Computed values

Compound, System, Functional, Remark, Result
cubic ZnS (F-43m) with a 6.25% Br fraction on the S sublattice (1.6×10²¹ cm⁻³), "periodic charge-neutral doping, pristine r2SCAN lattice constants", r²SCAN, not checked against measurements, "change in Fermi level penetration into the conduction band caused by the spin–orbit interaction (undoped host, rigid-band model, matched electron concentration) 0.000 eV"
γ-InSe (R3m) doped with Cd on 3.12% of the In sites (5.3×10²⁰ cm⁻³), "bulk layered crystal, periodic array of neutral dopants, site beside 3 Se and 1 In (in its layer's lower half, along z), at the undoped r2SCAN+rVV10 lattice, site symmetry 3m", r2SCAN on r2SCAN+rVV10 geometries, "not checked against measurements; another form is close in energy, and other methods may prefer it", (E_VBM − E_F)_SOC − (E_VBM − E_F)_noSOC for the rigid-band pristine host with the same number of holes 0.013 eV
"Si-doped InAlP2 (P-4m2, 1.4×10²¹ cm⁻³, 12.5% of Al sites substituted)", "ordered alloy supercell, periodic charge-neutral doping, pristine r2SCAN lattice constants", r²SCAN, not checked against measurements, "change in Fermi level penetration into the conduction band caused by the spin–orbit interaction (undoped host, rigid-band model, matched electron concentration) 0.023 eV"
"Mg-doped AlAs (F-43m, 6.8×10²⁰ cm⁻³, 3.12% of Al sites substituted)", "periodic charge-neutral doping, pristine r2SCAN lattice constants", r²SCAN, not checked against measurements, (E_VBM − E_F)_SOC − (E_VBM − E_F)_noSOC for the rigid-band pristine host with the same number of holes 0.077 eV
"In-doped CdTe (F-43m, 2.3×10²⁰ cm⁻³, 1.56% of Cd sites substituted)", "periodic neutral dopants, pristine r2SCAN+rVV10 cell", r²SCAN, not checked against measurements, "change in Fermi level penetration into the conduction band caused by the spin–orbit interaction (undoped host, rigid-band model, matched electron concentration) 0.012 eV"
cubic BN (F-43m) with a 3.12% Sn fraction on the B sublattice (2.7×10²¹ cm⁻³), "periodic charge-neutral doping, pristine r2SCAN lattice constants", r²SCAN, not checked against measurements, "change in Fermi level penetration into the conduction band caused by the spin–orbit interaction (undoped host, rigid-band model, matched electron concentration) 0.000 eV"
GaP (F-43m) with a substitutional silicon concentration of 1.5×10²¹ cm⁻³ (6.25% of the phosphorus sublattice), "periodic charge-neutral doping, pristine r2SCAN lattice constants", r²SCAN, not checked against measurements, (E_VBM − E_F)_SOC − (E_VBM − E_F)_noSOC for the rigid-band pristine host with the same number of holes 0.027 eV
AlAs (F-43m) with C on 3.12% of the As sites (6.8×10²⁰ cm⁻³), "periodic array of neutral dopants, at the undoped r2SCAN lattice", r²SCAN, not checked against measurements, (E_VBM − E_F)_SOC − (E_VBM − E_F)_noSOC for the rigid-band pristine host with the same number of holes 0.077 eV
beryllium-doped silicon (Fd-3m) with a substitutional dopant concentration of 7.7×10²⁰ cm⁻³ (1.56 at.%), "periodic charge-neutral doping, pristine r2SCAN lattice constants", r²SCAN, not checked against measurements, (E_VBM − E_F)_SOC − (E_VBM − E_F)_noSOC for the rigid-band pristine host with the same number of holes 0.015 eV
cubic BN (F-43m) with Sn on 6.25% of the B sites (5.3×10²¹ cm⁻³), "periodic array of neutral dopants, at the undoped r2SCAN lattice", r²SCAN, not checked against measurements, "change in Fermi level penetration into the conduction band caused by the spin–orbit interaction (undoped host, rigid-band model, matched electron concentration) 0.000 eV"
In2O3 (Ia-3) with Mo on 3.12% of the In sites (9.5×10²⁰ cm⁻³), "periodic array of neutral dopants, site beside 6 O, at the undoped r2SCAN lattice, site symmetry -3", r²SCAN, "not checked against measurements; another form is close in energy, and other methods may prefer it; dopant states pin the Fermi level, so the carrier count is an estimate", "change in Fermi level penetration into the conduction band caused by the spin–orbit interaction (undoped host, rigid-band model, matched electron concentration) -0.001 eV"
Cl-doped wurtzite CdS (P6₃mc) with Cl on 2.78% of the S sites (5.5×10²⁰ cm⁻³), "periodic neutral dopants, pristine r2SCAN+rVV10 cell", r²SCAN, not checked against measurements, "change in Fermi level penetration into the conduction band caused by the spin–orbit interaction (undoped host, rigid-band model, matched electron concentration) 0.000 eV"